## GeS3Si (No. 14)
r²SCAN results
elastic shear modulus: 10 GPa
Young's modulus: 24 GPa

## P (No. 164)
r2SCAN+D4 results
elastic shear modulus: 29 GPa
Young's modulus: 68 GPa
observed: P (white, I-43m): shear modulus = 1.77 GPa, Young's modulus = 4.61 GPa

## HgMoO4 (No. 15)
r²SCAN results
elastic shear modulus: 34 GPa
Young's modulus: 88 GPa

## GaAl2As3 (Cc)
r²SCAN results
elastic shear modulus: 46 GPa
Young's modulus: 114 GPa

## Na2O4Rb2Ti (No. 121)
r²SCAN results
elastic shear modulus: 11 GPa
Young's modulus: 30 GPa

## CeO4Sr2 (No. 55)
r2SCAN+rVV10 results
elastic shear modulus: 51 GPa
Young's modulus: 132 GPa

## CaTb2S4 (I-42d)
r²SCAN results
elastic shear modulus: 40 GPa
Young's modulus: 102 GPa

## CRe2SiY (No. 12)
r²SCAN results
elastic shear modulus: 88 GPa
Young's modulus: 233 GPa

## NiO11P4 (No. 14)
r2SCAN+U results
elastic shear modulus: 32 GPa
Young's modulus: 75 GPa

## Ca6Bi3O (Cc)
r2SCAN+rVV10 results
elastic shear modulus: 15 GPa
Young's modulus: 39 GPa

## S2Si (No. 137)
r2SCAN+rVV10 results
elastic shear modulus: 23 GPa
Young's modulus: 56 GPa

## As4Cs6Re (No. 186)
r2SCAN+rVV10 results
elastic shear modulus: 8 GPa
Young's modulus: 21 GPa

## AuSnY2 (No. 38)
PBEsol results
elastic shear modulus: 40 GPa
Young's modulus: 102 GPa

## BeCaFNaO6Si2 (No. 19)
r²SCAN results
elastic shear modulus: 57 GPa
Young's modulus: 145 GPa

## CrO6ScTe (No. 150)
r²SCAN results
elastic shear modulus: 91 GPa
Young's modulus: 233 GPa

## AgHf2Re (No. 123)
r2SCAN+rVV10 results
elastic shear modulus: 62 GPa
Young's modulus: 164 GPa

## BBaCuLaO5 (No. 100)
r²SCAN results
elastic shear modulus: 60 GPa
Young's modulus: 154 GPa

## defect chalcopyrite HgIn2Te4
r²SCAN results
elastic shear modulus: 14 GPa
Young's modulus: 36 GPa

## Bi3Ho10Tl3 (No. 189)
r2SCAN+rVV10 results
elastic shear modulus: 44 GPa
Young's modulus: 109 GPa

## ordered GeSe0.5S0.5 (No. 11)
r²SCAN results
elastic shear modulus: 14 GPa
Young's modulus: 35 GPa

## olivine FeO4P
r2SCAN+U results
elastic shear modulus: 53 GPa
Young's modulus: 123 GPa

## SiAsS (P-1)
r2SCAN+D4 results
elastic shear modulus: 13 GPa
Young's modulus: 32 GPa

## Rh (No. 221)
r²SCAN results
elastic shear modulus: 50 GPa
Young's modulus: 139 GPa
observed: Rh (Fm-3m): Young's modulus = 378.54 GPa; Rh (fcc, Fm-3m): shear modulus = 147 GPa (298 K, annealed)

## B4Cr3 (No. 71)
PBEsol results
elastic shear modulus: 223 GPa
Young's modulus: 543 GPa